Calculated properties

Compound	Space group	System	Functional	Remark	Work function [eV]
ordered ScTe0.5Se0.5(11-20) surface	P6_3/mmc	5.8 Å thick film	GGA-PBEsol	-	3.26
intermetallic IrCo7Ni2(100) surface	C2/m	12.5 Å thick film	GGA-PBEsol	-	4.51
BaPdCuSb2 (barium palladium copper antimonide)	P4/nmm	(100) surface, 9.3 Å thick film	HSE06	-	3.88
Y3NiAl3Ge2	P-62m	(10-10) surface, 11.9 Å film	GAM	-	3.07
ScPtAgIn	-	(110) film, about 12 Å thick, with Hg for the outermost Ag	HSE06	-	4.21
intermetallic CaCuSn(10-10) surface	P-62m	6.4 Å thick film	GGA-PBEsol	-	2.96
PdGeBi(100) surface	C2/m	17.5 Å thick film	TM	-	4.18
ordered Hf0.5Zr0.5TaSi(100) surface	I4mm	9.5 Å thick film	r²SCAN	-	4.04
intermetallic Ru4Ni(010) surface	Immm	3.7 Å thick film	LDA	-	4.80
intermetallic Sc4Au2AgGa(11-20) surface	R-3m	4.7 Å thick film	vdW-DF2	-	4.08
MnGeS4	C2/m	sheet, 2 layers	rVV10	-	6.35
Sr3RuC4 (strontium ruthenium carbide)	C2/m	(010) surface, 7.5 Å thick film	GGA-PBEsol	-	2.47
CsCl-type LuCd	Pm-3m	(110) surface, 10.2 Å film	HSE06	-	3.87
intermetallic Ni8InSn2(001) surface	Immm	16.4 Å thick film	HSE06	-	4.61
TaSn2S6 (tantalum tin sulfide)	C2/m	isolated sheet, 2-layer stack	r2SCAN+D3(BJ)	-	5.55
Mn4NiAuN2 (manganese nickel gold nitride)	P-6m2	(11-20) surface, 7.0 Å thick film	HSE06	doubtful	3.97